DFT results

Q: What does r²SCAN+rVV10 give for LiZnSb (F-43m)?
A: The bulk modulus K is 53 GPa.